{"compound": "Pd2Au6Al", "space_group": "C2/m", "system": "(100) surface, 21.1 Å film", "method": "vdW-DF3-opt2", "remark": "doubtful: it includes the strain energy of another functional's geometry", "surface energy γ [J/m2]": 1.23}
{"compound": "CeCuOTe", "space_group": "P4/nmm", "system": "(1 0 0) slab, 4.0 Å film", "method": "HSE06", "remark": "doubtful: it includes the strain energy of another functional's geometry", "surface energy γ [J/m2]": 0.46}